Computed values

At the r2SCAN on HSE06 geometries level, the complex formed by a tungsten substitutional on hafnium and a lanthanum substitutional on hafnium in baddeleyite-type hafnia (charge +2, spin 1/2, about C1 symmetry, nucleus: Hf with 7 O at 2.00 to 2.57 Å, 2.19 Å from the atom with the most spin) shows a Voronoi spin population of the atom of -0.013 electrons.